DFT results

At the r²SCAN+rVV10 level, Sc$_{2}$Te$_{3}$ (P2/m) (ISPIN = 1) shows a density ρ of 5.25 g cm⁻³ and an energy of cohesion of 4.60 eV atom⁻¹. Measurements on Sc2Te3 (hexagonal) find a density of 5.29 g/cm³ (298 K). Measurements on Sc2Te3 (phase not stated) find a cohesive energy of 4.38 eV per atom (heats of formation).
At the r2SCAN meta-GGA level, RbTaWO$_{6}$ (Pnma) shows a density ρ of 6.15 g cm⁻³ and an energy of cohesion of 6.32 eV atom⁻¹.
According to r2SCAN meta-GGA, Sc4As3Se (Cmmm) has a density ρ of 4.91 g cm⁻³, an energy relative to competing phases of 1 meV/atom, an energy of cohesion of 5.10 eV atom⁻¹ and a D(E$_{F}$) of 0.24 per eV per atom.
At the r2SCAN meta-GGA level, W$_{5}$ReSi$_{12}$ (P2/m) shows a density ρ of 9.97 g cm⁻³, an energy relative to competing phases of 24 meV/atom, an energy of cohesion of 6.04 eV atom⁻¹ and a D(E$_{F}$) of 0.17 per eV per atom.